Calculated properties

When Mo2Rh9Ir (space group No. 2) is calculated with r²SCAN, the plasma frequency is 4.37 eV, the rms Fermi velocity is 3.30 ×10⁵ m/s, the resistivity times mean free path is 9.38 ×10⁻¹⁶ Ω m², the lowest plasma frequency is 3.88 eV, the highest plasma frequency is 4.98 eV and the resistivity times mean free path along best axis is 7.37 ×10⁻¹⁶ Ω m².

We ran r²SCAN+rVV10 on AgTe5 (space group No. 63) and found that its plasma frequency is 5.43 eV, its rms Fermi velocity is 7.91 ×10⁵ m/s, its resistivity times mean free path is 14.7 ×10⁻¹⁶ Ω m², its lowest plasma frequency is 4.57 eV, its highest plasma frequency is 6.35 eV and its resistivity times mean free path along best axis is 13.2 ×10⁻¹⁶ Ω m².

When YGa2Ge2 (space group No. 164) is calculated with r²SCAN, the plasma frequency is 4.83 eV, the rms Fermi velocity is 8.67 ×10⁵ m/s, the resistivity times mean free path is 19.5 ×10⁻¹⁶ Ω m², the lowest plasma frequency is 3.02 eV, the highest plasma frequency is 5.51 eV and the resistivity times mean free path along best axis is 15.4 ×10⁻¹⁶ Ω m².

We ran r²SCAN on SrCu2Ga (space group R-3m) and found that its plasma frequency is 5.78 eV, its rms Fermi velocity is 7.50 ×10⁵ m/s, its resistivity times mean free path is 12.6 ×10⁻¹⁶ Ω m², its lowest plasma frequency is 2.39 eV, its highest plasma frequency is 6.87 eV and its resistivity times mean free path along best axis is 9.21 ×10⁻¹⁶ Ω m².

We ran r²SCAN+U on NiSeO2 (space group No. 6) and found that its plasma frequency is 2.62 eV, its rms Fermi velocity is 5.94 ×10⁵ m/s, its resistivity times mean free path is 44.9 ×10⁻¹⁶ Ω m², its lowest plasma frequency is 0.11 eV, its highest plasma frequency is 4.49 eV and its resistivity times mean free path along best axis is 15.4 ×10⁻¹⁶ Ω m².

We ran r²SCAN on Fe2Ni (space group No. 71) and found that its plasma frequency is 6.74 eV, its rms Fermi velocity is 6.12 ×10⁵ m/s, its resistivity times mean free path is 8.51 ×10⁻¹⁶ Ω m², its lowest plasma frequency is 6.42 eV, its highest plasma frequency is 7.04 eV and its resistivity times mean free path along best axis is 6.99 ×10⁻¹⁶ Ω m².

We ran r²SCAN on BaSr8Ca3 (space group P-31m) and found that its plasma frequency is 1.76 eV, its rms Fermi velocity is 2.64 ×10⁵ m/s, its resistivity times mean free path is 50.2 ×10⁻¹⁶ Ω m², its lowest plasma frequency is 1.75 eV, its highest plasma frequency is 1.76 eV and its resistivity times mean free path along best axis is 47.7 ×10⁻¹⁶ Ω m².

We ran r²SCAN+rVV10 on CrNbS4 (space group P2/m) and found that its plasma frequency is 0.98 eV, its rms Fermi velocity is 2.56 ×10⁵ m/s, its resistivity times mean free path is 142 ×10⁻¹⁶ Ω m², its lowest plasma frequency is 0.44 eV, its highest plasma frequency is 1.46 eV and its resistivity times mean free path along best axis is 72.9 ×10⁻¹⁶ Ω m².

When Sr2TiPt4Ga3 (space group P-4m2) is calculated with r²SCAN, the plasma frequency is 2.12 eV, the rms Fermi velocity is 3.04 ×10⁵ m/s, the resistivity times mean free path is 37.5 ×10⁻¹⁶ Ω m², the lowest plasma frequency is 1.30 eV, the highest plasma frequency is 2.43 eV and the resistivity times mean free path along best axis is 28.7 ×10⁻¹⁶ Ω m².

We ran r²SCAN on MnPd6Cu2 (space group No. 12) and found that its plasma frequency is 4.15 eV, its rms Fermi velocity is 3.90 ×10⁵ m/s, its resistivity times mean free path is 14.1 ×10⁻¹⁶ Ω m², its lowest plasma frequency is 3.69 eV, its highest plasma frequency is 4.46 eV and its resistivity times mean free path along best axis is 12.1 ×10⁻¹⁶ Ω m².

We ran r²SCAN+rVV10 on SbAs (space group No. 166) and found that its plasma frequency is 2.04 eV, its rms Fermi velocity is 7.92 ×10⁵ m/s, its resistivity times mean free path is 96.0 ×10⁻¹⁶ Ω m², its lowest plasma frequency is 1.99 eV, its highest plasma frequency is 2.14 eV and its resistivity times mean free path along best axis is 84.4 ×10⁻¹⁶ Ω m².

When Sc5Ag4Au (space group No. 123) is calculated with r²SCAN, the plasma frequency is 5.07 eV, the rms Fermi velocity is 5.43 ×10⁵ m/s, the resistivity times mean free path is 10.7 ×10⁻¹⁶ Ω m², the lowest plasma frequency is 4.68 eV, the highest plasma frequency is 5.26 eV and the resistivity times mean free path along best axis is 9.86 ×10⁻¹⁶ Ω m².

We ran r²SCAN on Ba2Au7Sb (space group No. 115) and found that its plasma frequency is 3.68 eV, its rms Fermi velocity is 6.48 ×10⁵ m/s, its resistivity times mean free path is 25.1 ×10⁻¹⁶ Ω m², its lowest plasma frequency is 2.10 eV, its highest plasma frequency is 4.25 eV and its resistivity times mean free path along best axis is 19.3 ×10⁻¹⁶ Ω m².

We ran r²SCAN on Mg2Zn (space group No. 180) and found that its plasma frequency is 5.30 eV, its rms Fermi velocity is 7.31 ×10⁵ m/s, its resistivity times mean free path is 13.9 ×10⁻¹⁶ Ω m², its lowest plasma frequency is 4.78 eV, its highest plasma frequency is 5.54 eV and its resistivity times mean free path along best axis is 13.0 ×10⁻¹⁶ Ω m².

When PtCrO2 (space group No. 166) is calculated with r²SCAN+U, the plasma frequency is 4.46 eV, the rms Fermi velocity is 9.71 ×10⁵ m/s, the resistivity times mean free path is 24.5 ×10⁻¹⁶ Ω m², the lowest plasma frequency is 0.46 eV, the highest plasma frequency is 5.45 eV and the resistivity times mean free path along best axis is 16.4 ×10⁻¹⁶ Ω m².

We ran r²SCAN+rVV10 on Y8Si3Te4Se (space group No. 166) and found that its plasma frequency is 3.31 eV, its rms Fermi velocity is 6.49 ×10⁵ m/s, its resistivity times mean free path is 29.9 ×10⁻¹⁶ Ω m², its lowest plasma frequency is 2.94 eV, its highest plasma frequency is 3.48 eV and its resistivity times mean free path along best axis is 27.8 ×10⁻¹⁶ Ω m².